DFT results

amorphous In-Ga-Zn oxide (In:Ga:Zn = 5:1:3), Zn atom (bonded to 4 O; 2.55 Å from the defect) at interstitial H (charge +1; as a hydroxyl; nearest metals Zn at 2.3 Å, Zn at 2.6 Å, In at 2.6 Å, In at 2.6 Å and Ga at 2.8 Å) by r2SCAN meta-GGA (remark: not checked against measurements; a learned potential made the glass; without the cell's charged background, about 0.2 eV higher per unit of positive charge; with the core hole its sign may differ) => ΔE<sub>B</sub>(Zn 1s, initial state) with respect to the pristine-film Zn average -0.01 eV, initial-state contribution to the Zn 1s binding energy shift, referenced to the same atom with no defect present -0.04 eV